Calculated properties

## Ti4NbN5 [I4/m], +3% biaxial strain in the (001) plane
DFT-r2SCAN results
volume per atom: 10.2 Å3/atom